Calculated properties

BaMg3Te4 in Pm-3m, no. 221 was studied in DFT-PBEsol (remark: doubtful: the cell and its end members may not have kept one structure), where its energy of mixing ΔE_mix (reference states: BaTe and MgTe, both in space group Fm-3m) equals 219.3 meV atom⁻¹.
BaMgTe2 in P4/mmm, no. 123 was studied in DFT-PBEsol (remark: doubtful: the cell and its end members may not have kept one structure), where its energy of mixing ΔE_mix (reference states: BaTe and MgTe, both in space group Fm-3m) equals 233.4 meV atom⁻¹.